First-principles data

Calculations on HgAg2GeSe4(100) [I-42m, #121] (film 11.8 angstroms in thickness) with GGA-PBEsol yield an ionization energy of 5.87 eV. With GGA-PBEsol, we obtain for In2PAs(010) [Pmc21, #26] (film 21.9 angstroms in thickness) an ionization energy of 4.88 eV. Calculations on TaRb3Se2Po2(110) [Fmm2, #42] (film 17.0 angstroms in thickness) with HSE12 yield an ionization energy of 5.29 eV. With LDA, we obtain for TiHfSi2O8(001) [Immm, #71] (film 9.6 angstroms in thickness) an ionization energy of 7.29 eV. Calculations on a sheet of GeSbTe [Pnna, #52] (2L) with r²SCAN yield an ionization energy of 5.19 eV. With HSE06, we obtain for CdCa2O3(001) [Immm, #71] (film 15.0 angstroms in thickness) an ionization energy of 4.07 eV. With HSEsol, we obtain for the (100) surface of Sr2In2O5 [C2/m] (4.8 Å film) an ionization energy of 4.62 eV. Calculations on a sheet of PtSnHfSe6 [Cm, #8] (number of layers: 1) with GGA-PBEsol yield an ionization energy of 5.56 eV. With r²SCAN, we obtain for GaB4As5(100) [Imm2, #44] (film 6.9 angstroms in thickness) an ionization energy of 5.45 eV. Calculations on SnCdS2(11-20) [P63mc, #186] (film 9.9 angstroms in thickness) with LDA yield an ionization energy of 5.49 eV. With r²SCAN+SOC, we obtain for Bi2CsF7(100) [Cmmm, #65] (film 7.3 angstroms in thickness) an ionization energy of 6.68 eV. Calculations on In2CuAgSe4(100) [I-42m, #121] (film 8.9 angstroms in thickness) with GGA-PBEsol yield an ionization energy of 5.46 eV. With HISS, we obtain for Ga2NP(110) [Pmc21, #26] (film 12.1 angstroms in thickness) an ionization energy of 6.03 eV. Calculations on Sn3Ge2Si(100) [I-4m2, #119] (8.6 Å thick hydrogen-passivated film) with PBEsol+D3 yield an ionization energy of 4.48 eV. With GGA-PBEsol, we obtain for a (110) film of ZrTiO4 (about 7 Å thick ({100} on the underlying tetragonal axes)) an ionization energy of 7.49 eV. With r²SCAN, we obtain for the (100) surface of RbLiBr2 [Immm] (8.5 Å film) an ionization energy of 6.29 eV. Calculations on the (11-20) surface of LiTl2GaF6 [P-3m1] (11.7 Å film) with LDA yield an ionization energy of 7.59 eV. With r²SCAN+rVV10+SOC, we obtain for barite-type barium chromate(100) (film 4.5 angstroms in thickness) an ionization energy of 7.00 eV. With WC, we obtain for the (010) surface of Ag2AuGaF6 [C2/m] (12.8 Å film) an ionization energy of 6.44 eV. Calculations on a (11-20) film of Ga4BP4Sb (about 8 Å thick (on the ordered crystal's own axes), with N for the outermost P) with GGA-PBEsol yield an ionization energy of 4.66 eV. With HSEsol, we obtain for Cd5STe4(11-20) [R3m, #160] (film 9.0 angstroms in thickness) an ionization energy of 5.98 eV. With LDA, we obtain for TaHfScO6(100) [P42nm, #102] (film 4.8 angstroms in thickness) an ionization energy of 7.94 eV. With r²SCAN+rVV10, we obtain for PbFrCO3F(11-20) [P-6m2, #187] (film 5.4 angstroms in thickness) an ionization energy of 5.52 eV. Calculations on LaSeCl(100) [Pnma, #62] (film 18.8 angstroms in thickness) with GGA-PBEsol yield an ionization energy of 5.74 eV. With GGA-PBEsol, we obtain for a sheet of palladium selenite an ionization energy of 4.80 eV. Calculations on indium sulfide(010) [P21/m, #11] (film 13.6 angstroms in thickness) with LDA yield an ionization energy of 5.89 eV. With HSE06, we obtain for the (11-20) surface of Ga3AlPAs3 [P3m1] (7.9 Å film) an ionization energy of 5.81 eV. With r²SCAN, we obtain for a sheet of bismuth selenobromide (remark: doubtful) an ionization energy of 6.46 eV. Calculations on PdNa2H6(111) [Fm-3m, #225] (film 16.7 angstroms in thickness) with r²SCAN yield an ionization energy of 5.96 eV. Calculations on a sheet of nickel dioxide [P63mc, #186] (3L) with HSEsol yield an ionization energy of 9.67 eV. With HSE12s, we obtain for Ra2TeF2(100) [I4/mmm, #139] (film 4.4 angstroms in thickness) an ionization energy of 3.75 eV. Calculations on BiAl2SbO8(010) [Cmmm, #65] (film 9.8 angstroms in thickness) with TASK yield an ionization energy of 7.88 eV.